Simulation summary

PbCr2O5 [P21/m]; DFT (PBEsol) (remark: not the ground state); ⟨d_NN⟩ (Pb site, 8-fold coordination): 2.657 Å
GeSi5 [P3m1], -2.4% uniaxial strain along [11-20]; B3LYP; computed minimum direct energy gap: 2.020 eV
C14H10N4O4 [P-1], -1.6% uniaxial strain along [100]; r2SCAN0; computed bandgap energy: 5.19 eV
C12H4I4O2S4 [P-1], at 8 GPa; r2SCAN+SOC; computed bandgap energy: 0.00 eV
GaNi2Mg [Fm-3m], on the lattice of MgPd2Ga; LAK; density of states N(E) averaged over approximately E_F ± 0.2 eV: 0.296 states/eV per atom; mean carrier speed at the Fermi energy: 7.311 10⁵ m/s; degree of spin polarisation around E_F: 1.36 %; maximum spin magnetic moment on a single atom: 0.727 μ_B
As5P, sheet, +0.75% biaxial strain in its plane; MACE-MPA-0 (machine-learned potential) (remark: without LO-TO splitting); highest Γ-point phonon frequency: 290 cm^-1
Ga3AlS4Br4 [Cm]; DFT (r2SCAN); effective mass of electrons: 0.41 m0
Pb2SnZn6Sc6 [C2/m]; SevenNet-l3i5 (machine-learned potential); modulus of rigidity (Hill average): 25.12 GPa; polycrystalline Young's modulus (Hill): 67.91 GPa; polycrystalline Poisson's ratio ν (Hill average): 0.352; longitudinal wave velocity of the polycrystalline aggregate: 4.047 km/s; polycrystalline transverse sound velocity: 1.935 km/s; θ_D from elastic constants: 239.8 K
SrCuAs [P63/mmc]; DFT-LDA (remark: doubtful: it includes the strain energy of another functional's geometry); formation energy per atom: -0.83 eV atom⁻¹
ZnSnSe2, two-dimensional crystal; HSE06@PBE (remark: doubtful); IP: 5.81 eV
InAl6P7 [R3m]; hybrid DFT (HSE06); computed minimum direct energy gap: 2.820 eV
AlAu6Co [P4/mmm]; TM (remark: not the ground state; doubtful: it includes the strain energy of another functional's geometry); formation energy per atom: 0.01 eV atom⁻¹